First-principles data

According to PBEsol, a (110) slab of ScIrCoSn (F-43m) (t_film = 8.9 Å) has a surface energy of 1.54 J/m².
According to PBEsol, a (100) slab of W2RuNi (I4/mmm) (t_film = 5.7 Å) has a surface energy of 3.49 J/m².
According to r2SCAN, a (11-20) slab of YNi4GaAl2 (R-3m) (t_film = 4.0 Å) has a surface energy of 1.72 J/m².
At the MACE-MPA-0 (machine-learned potential) level, a (100) slab of PtZn3 (Pmmn) (t_film = 4.4 Å) shows a surface energy of 0.81 J/m².
At the PET-OMAD-S (machine-learned potential) level, a (10-11) slab of In8GaSn6 (R-3) (t_film = 13.6 Å) shows a surface energy of 0.40 J/m².
According to PET-OMat-S (machine-learned potential), a (100) slab of VPd5Au2 (I4/mmm) (t_film = 3.9 Å) has a surface energy of 1.37 J/m².
According to r2SCAN, a (110) slab of NbW2Mo (Fm-3m) (t_film = 9.0 Å) has a surface energy of 3.12 J/m².
According to MACE-MPA-0 (machine-learned potential), a (110) slab of Ca2LaNi (P4mm) (t_film = 10.0 Å) has a surface energy of 0.48 J/m².